Simulation summary

At the HSE06+D3 level, Zr₃S₂Se₄ (space group #146) shows a calculated direct band gap of 1.901 eV. According to DFT (PBEsol), MgTaN₂ (space group #123) has an enthalpy of formation of -1.2 eV per atom. At the DFT (PBEsol) level, SrTiO₃ (space group #148) (+3% biaxial (101̄0) strain at constant perpendicular cell length) shows an energy difference ΔE with respect to the unstrained lattice of 19.02 meV atom⁻¹ and a mean in-plane stress σ_∥ (positive = tensile) of 7.313 GPa. At the r2SCAN-L level, LaSc₃N₄ (space group #123) shows an atomic volume of 13 Å^3/atom.